First-principles data

crystal, space group, case, theory, distance from Cr to C (the 4 nearest C) [Å], stretching force constant between Cr and C (the 4 nearest C) [eV/Å²]
3C-silicon carbide, F-43m, "chromium on the silicon site (Cr_Si), charge +2", DFT-r2SCAN, 1.86, 13.2